DFT results

compound & space group & method & result & observed \\
\hline
K2NiF4-type Rb$_{2}$ZnF$_{4}$ & - & r2SCAN & density 4.44 g/cm³; decomposition energy ΔE$_{d}$ (compound minus competing phases) -12 meV atom⁻¹; cohesion energy 3.78 eV per atom & - \\
Ti$_{6}$Sb$_{2}$N & P-3m1, trigonal & PBEsol & density 6.46 g/cm³; Fermi-level density of states 1.05 per eV per atom & - \\
beta-MnO$_{2}$ & - & PBE & density 5.13 g/cm³; cohesion energy 5.06 eV per atom & density = 5 g/cm³ (pyrolusite), cohesive energy = 4.4716 eV per atom (tetragonal, 0 K) \\
CaMgU$_{2}$O$_{8}$ & C2/m, monoclinic & r2SCAN & density 6.82 g/cm³; decomposition energy ΔE$_{d}$ (compound minus competing phases) 39 meV atom⁻¹; cohesion energy 6.43 eV per atom & - \\
Co$_{6}$Fe$_{3}$Ge$_{3}$O$_{16}$ & R3m, rhombohedral & r²SCAN+U & density 5.64 g/cm³; decomposition energy ΔE$_{d}$ (compound minus competing phases) 4 meV atom⁻¹ & - \\
SbIF8 & P-1 & r²SCAN+rVV10 & density 4.39 g/cm³; decomposition energy ΔE$_{d}$ (compound minus competing phases) 31 meV atom⁻¹; cohesion energy 3.21 eV per atom & - \\
RaHgPb & P6$_{3}$mc, hexagonal & r2SCAN & density 9.27 g/cm³; decomposition energy ΔE$_{d}$ (compound minus competing phases) -10 meV atom⁻¹; cohesion energy 2.15 eV per atom; Fermi-level density of states 0.07 per eV per atom & - \\
Rb$_{2}$O$_{2}$ & Immm, orthorhombic & r²SCAN+rVV10 & density 3.92 g/cm³; decomposition energy ΔE$_{d}$ (compound minus competing phases) -96 meV atom⁻¹; cohesion energy 3.02 eV per atom & density = 3.8 g/cm³ (orthorhombic, 298 K) \\
Rb2Te3 & Immm & r²SCAN+rVV10 & density 4.71 g/cm³; decomposition energy ΔE$_{d}$ (compound minus competing phases) -20 meV atom⁻¹; cohesion energy 2.71 eV per atom & - \\
CrTiOsO6 & P42nm & r²SCAN+U & density 6.81 g/cm³ & - \\
L21 Ni$_{2}$TiSn & - & PBE & density 8.21 g/cm³; decomposition energy ΔE$_{d}$ (compound minus competing phases) 42 meV atom⁻¹; cohesion energy 4.92 eV per atom; Fermi-level density of states 0.65 per eV per atom & density = 8.35 g/cm³ (AlCu2Mn type, powder, X-ray density) \\
NaB$_{3}$C & P4/mbm, tetragonal & r2SCAN & density 2.42 g/cm³; cohesion energy 5.62 eV per atom & - \\
Ce$_{2}$Ti$_{2}$Ge$_{2}$N & I4/mmm, tetragonal & PBE & density 6.62 g/cm³; decomposition energy ΔE$_{d}$ (compound minus competing phases) -40 meV atom⁻¹; cohesion energy 5.61 eV per atom; Fermi-level density of states 1.67 per eV per atom & - \\
ThCr2Si2-type SrCo2Si2 & I4/mmm & r2SCAN & density 5.26 g/cm³; decomposition energy ΔE$_{d}$ (compound minus competing phases) -10 meV atom⁻¹; cohesion energy 4.57 eV per atom; Fermi-level density of states 0.32 per eV per atom & - \\
Cs2Au2Sn & I-42d & r2SCAN & density 6.86 g/cm³; decomposition energy ΔE$_{d}$ (compound minus competing phases) -18 meV atom⁻¹; cohesion energy 2.72 eV per atom & - \\
CoO2 & Ima2 & r²SCAN+U & density 2.56 g/cm³; decomposition energy ΔE$_{d}$ (compound minus competing phases) 383 meV atom⁻¹ & - \\